Simulation summary

According to r²SCAN-D4//ωB97X-D3(BJ), the gas-phase protolysis Ni(CH2CHCH2)Cp + HCl → NiCpCl + CH3CHCH2 (remark: the same calculation in ωB97M-V missed its lab check on transition metals' reaction enthalpies) has a ΔH_rxn at 298 K of -35.5 kJ mol⁻¹.